Calculated properties

r²SCAN, against HSE06's band edges predicts that hydrogen in an interstitial position (H(i)) in CuGaOS [#14] has a donor level below the CBM of 0.44 eV, a min(E_T − E_V, E_C − E_T) for the deepest defect level of 0.44 eV, an acceptor transition level relative to the valence band maximum of 0.90 eV and a formation energy of interstitial H⁺ with the Fermi level at the valence band maximum of 0.81 eV.

r2SCAN meta-GGA gives AuEuIn2 [#63] (remark: the magnetic order is undecided) a net magnetization of 1.77 μB/atom.

r2SCAN meta-GGA gives zinc-blende HgTe a density of 7.69 g cm⁻³, a formation energy with respect to competing phases of -197 meV atom⁻¹, a cohesion energy of 1.56 eV per atom and an electronic density of states at the Fermi level N(E_F) of 0.01 per eV per atom. Experimentally, it has a density of 8.081 g/cm³ (single crystal, 290 K) and a cohesive energy of 1.64 eV per atom.

r2SCAN meta-GGA predicts that the Ge2MnZr(010) surface [#55] has a workfunction of 3.64 eV.